Calculated properties

HSE06 run on O₂ as a molecular interstitial in an amorphous InGaZnO₄ matrix, at a site next to a void, relaxing in charge state 0 to triplet O₂ with one O–In bond of 2.62 Å and the other O not bonded to any metal (remark: a learned potential made the glass; not checked against measurements, and a related check on crystals missed; one site in one model; includes a lasting rearrangement of the glass) finished: (0/2−) thermodynamic transition level below the conduction band edge = 0.69 eV, (1−/2−) thermodynamic transition level below the conduction band edge = 0.73 eV